{"formula": "reaction CH3OH* → CH3* + OH* on Ru(0001) precovered with 1.9 (MeCp) per nm²", "case": "slab cell with a surface area of 1.59 nm²", "xc": "RPBE//rev-vdW-DF2", "remark": "not checked against measurements", "reaction energy with each species adsorbed separately [eV]": -0.56}
{"formula": "decomposition of CO2* to CO* + O* on Ni/Si-terminated NiSi(111) preloaded with 8.6 CO/nm²", "case": "slab cell with a surface area of 1.16 nm²", "xc": "rev-vdW-DF2", "remark": "not checked against measurements; the layer rearranges into a higher form than its reference, and a lower one may exist; the surface itself rearranges", "reaction energy with each species adsorbed separately [eV]": -0.37}